We ran r2SCAN meta-GGA on an In atom (bonded to 6 O; to 5 O without the defect; 3.63 Å from the defect) at an O vacancy holding one H (charge -1; as H on metal; the missing O was bonded to 3 In; nearest metals In at 2.1 Å, In at 2.2 Å, In at 2.4 Å, Ga at 2.9 Å and In at 3.5 Å) in amorphous 10:1:1 indium-gallium-zinc oxide (remark: not checked against measurements; a learned potential made the glass; it may ionize in a larger cell; metals trap two of the electrons, and in HSE06 such forms are almost never as stable as charge +1; includes a lasting rearrangement of the glass; without the cell's charged background, about 0.2 eV higher per unit of positive charge; with the core hole its sign may differ) and found that its In 1s binding energy shift without final-state effects, relative to the In average in the defect-free film is -0.34 eV and its initial-state In 1s core-level shift (CLS) from the same atom's binding energy in the pristine structure is -0.20 eV.
When one chlorine atom on defect-free free-standing hexagonal bilayer SiO₂ is calculated with transition-state theory on rev-vdW-DF2 on r2SCAN+rVV10 geometries (remark: not checked against measurements; the atom probably desorbs more easily than it passes; rough, by a factor of ten or more; no tunnelling), the log₁₀ of the rate in s⁻¹ of crossing the membrane's permeation barrier from the landing site (T = 25 °C) is 0.7 and the log₁₀ of the rate in s⁻¹ of crossing the membrane's permeation barrier from the landing site (T = 400 °C) is 6.5.